DFT results

Within M06-SX, O4SbV (space group No. 60) is found to have a theoretical band gap of 3.8 eV.